Q: What does r²SCAN+U give for the barium zinc plutonium oxide Ba3ZnPu2O9 [No. 164]?
A: The average volume of barium atoms by Bader partitioning is 23.2 Å^3, the average volume of zinc atoms by Bader partitioning is 8.9 Å^3, the average volume of plutonium atoms by Bader partitioning is 14.1 Å^3 and the average volume of oxygen atoms by Bader partitioning is 13.8 Å^3.

Q: What does r2SCAN give for the copper cobalt tin sulfide CuCo3Sn2S8 [No. 44]?
A: The calculated energy gap for the semiconducting spin direction is 0.87 eV.

Task: estimate the HSE06 result for Cs2Ga6Ge3S14 [No. 164].
Answer: calculated Eg^dir 2.96 eV and calculated band-gap energy (incl. SOC) 2.37 eV

Task: estimate the r2SCAN result for K3Cr(CN)6 [No. 14].
Answer: hole effective mass at 3° from the normal to the ab plane 22 mₑ and hole eff. mass (3° from a) 30 mₑ

Task: estimate the r2SCAN result for Ba3PtZn3 intermetallic [No. 12].
Answer: total DOS at the Fermi energy calculated with SOC 0.60 per eV per atom

Q: What does r²SCAN+U give for the bismuth cobalt platinum oxide Bi2CoPtO8 [No. 65]?
A: The total magnetic moment per atom is 0.0 μB/atom.

Q: What does r²SCAN+rVV10 give for C13H15NOS2 [No. 4]?
A: The ratio of bulk to shear moduli (K/G) is 2.47, the longitudinal sound velocity is 3.23 km/s, the transverse sound velocity is 1.66 km/s, the vm is 1.86 km/s, the ΘD is 260 K and the glass limit of κ_lat is 0.81 W m-1 K-1.

Q: What does r2SCAN give for La2YSn7 intermetallic [No. 65]?
A: The g(EF) is 0.39 per eV per atom.

Task: estimate the r2SCAN result for Sr2MgNi2 intermetallic [No. 71].
Answer: cell volume per atom 24 Å³/atom

Task: estimate the r²SCAN with spin–orbit coupling result for Cs2NbSe2S [No. 12].
Answer: electronic band gap at the r2SCAN+SOC level 1.15 eV

Q: What does r²SCAN+rVV10 give for the gold aluminum telluride AuAlTe2 [No. 2]?
A: The formation energy relative to the convex hull is 68 meV per atom, the E_coh per atom is 3.42 eV atom⁻¹, the density ρ is 6.88 g cm⁻³ and the energy of formation including the spin-orbit interaction is -0.271 eV atom⁻¹.

Q: What does r²SCAN+rVV10 give for C12H26Cl2N6O12Pd [No. 2]?
A: The shortest N–H bond length is 1.02 Å, the shortest H–C bond length is 1.09 Å, the shortest N–O bond length is 1.22 Å, the shortest O–Cl bond length is 1.44 Å, the shortest C–C distance is 1.51 Å and the shortest N–Pd bond length is 2.04 Å.

Task: estimate the r2SCAN result for Y2Pd3ZnSn4 intermetallic [No. 115].
Answer: L* (CIELAB colour) 76, CIELAB red-green coordinate a* 1, b* coordinate in CIELAB colour space 3 and C* (CIELAB color) 3

Q: What does r2SCAN give for LaIr6Ge4 [P-6m2]?
A: The ħω_p (intraband, unscreened) is 2.62 eV, the lowest of the three principal unscreened plasma energies is 2.34 eV, the lowest bulk plasmon energy is 21.92 eV, the solar energy absorption of an opaque layer is 49 %, the T_lum (film thickness 10 nm) is 21 % and the hyperbolic bandwidth is 0.00 eV.

Q: What does GW (G₀W₀@r²SCAN) give for ordered Cd0.75Zn0.25Te [No. 215]?
A: The calculated band gap Eg is 1.9 eV.

Task: estimate the r2SCAN result for Pd4CuAl5 [P4/mmm].
Answer: g(EF) 0.25 per eV per atom

Task: estimate the r2SCAN result for Sc3NbMn8 intermetallic [No. 1].
Answer: Bader partial charge averaged over Sc sites 1.44 e, Bader partial charge averaged over Nb sites 0.33 e and Bader partial charge averaged over Mn sites -0.58 e

Q: What does r²SCAN+U give for the rubidium barium uranium iodide RbBaUI6 [No. 163]?
A: The total magnetic moment per atom is 0.3 μB/atom.

Task: estimate the r²SCAN with spin–orbit coupling result for the rubidium calcium uranium sulfide Rb4CaU3S12 [No. 229].
Answer: electronic band gap at the r2SCAN+SOC level 0.30 eV

Q: What does r²SCAN with spin–orbit coupling give for the barium lanthanum silver sulfide BaLaAgS3 [No. 62]?
A: The spin splitting of the valence band is 0.00 meV, the valence-band spin-splitting strength αv is 0.00 eV Å, the conduction band spin-splitting energy is 0.00 meV and the linear spin-splitting coefficient of the conduction band is 0.00 eV Å.

Q: What does r2SCAN give for Tl8Bi intermetallic [No. 139]?
A: The Bader partial charge averaged over Tl sites is 0.03 e and the Bader partial charge averaged over Bi sites is -0.27 e.

Task: estimate the r²SCAN+U+rVV10 result for the rubidium thallium cobalt bromide RbTlCo2Br8 [No. 2].
Answer: effective electron mass along a direction 15° from [010] 12 mₑ, electron effective mass along a direction 15° from [10−1] 16 mₑ and electron effective mass along a direction 27° from [1−11] 44 mₑ

Task: estimate the r²SCAN+rVV10 result for the barium lead iodide BaPbI4 [No. 12].
Answer: electron effective mass 0.50 mₑ

Task: estimate the r2SCAN result for La3Ir4Al7 intermetallic [No. 12].
Answer: volume-specific absorption cross-section σ_abs/V of a small sphere in H₂O (400–700 nm) 17 μm²/μm³ and volume-specific absorption cross-section σ_abs/V of a small sphere in H₂O (700–1350 nm) 4.6 μm²/μm³